DFT results

When MnFeCo6 [P4/mmm] is calculated with PET-OMat-S (machine-learned potential), the modulus of rigidity (Hill average) is 82.60 GPa, the modulus of elasticity (Hill average) is 190.9 GPa, the elastic stiffness constant C$_{11}$ is 145.8 GPa, the elastic stiffness constant C$_{12}$ is 62.05 GPa, the elastic stiffness constant C$_{13}$ is 64.35 GPa and the elastic stiffness constant C$_{33}$ is 159.4 GPa.